First-principles data

Calculations on an O vacancy in rutile germanium dioxide (charge +1, spin 1/2, about C2v symmetry, nucleus: Ge with 6 O at 1.87 to 1.95 Å, 3.41 Å from the atom with the most spin) with DD-PBE0 on HSE06 geometries (remark: this charge is never the stable one; the isotropic part lacks core polarization) yield an isotropic ⁷³Ge hyperfine coupling a of -33.5 MHz and an axial ⁷³Ge hyperfine coupling b (A∥ = a + 2b) of -1.35 MHz.